Q: What does r2SCAN+rVV10 give for the reaction AlMe2(OiPr) → AlMe(OiPr)* + Me* (AlMe2(OiPr) = isopropoxodimethylaluminium) at a full inhibitor layer of acetic acid (bound by AcOH → C2H3O2* + ½ H2; 6.7 per nm²) on Cu (111), bare (1.48 nm² cell) (remark: an unconfirmed saddle; the inhibitors move aside, over an unknown barrier)?
A: The d$_{TS}$(Al–C), reacting atoms is 2.03 Å, the d$_{TS}$(Al–Cu), reacting atoms is 3.22 Å and the d$_{TS}$(C–Cu), reacting atoms is 2.35 Å.

Task: estimate the r2SCAN+rVV10 result for the reaction AlMe2(OiPr) → AlMe(OiPr)* + Me* (AlMe2(OiPr) = isopropoxodimethylaluminium) at a full inhibitor layer of aniline (bound by aniline → C6H6N* + ½ H2; 1.9 per nm²) on Ru (0001), bare (1.57 nm² cell).
Answer: d$_{TS}$(Al–C), reacting atoms 2.58 Å, d$_{TS}$(Al–Ru), reacting atoms 2.70 Å and d$_{TS}$(C–Ru), reacting atoms 2.18 Å